DFT (PBEsol) run on Σ = 9 (114) symmetric tilt boundary about [11̄0] in bcc molybdenum decorated with interstitial nitrogen, one nitrogen atom for every 0.21 nm² of grain boundary, elongated normal to it at 0 K with transverse dimensions constrained, 36-site bicrystal of least width 4.5 Å, boundaries separated by 14 Å, strain based on the clean bicrystal's length, positive values tensile finished: normal component of stress at 12% extension = 23.6 GPa, normal component of stress at 15% extension = 20.6 GPa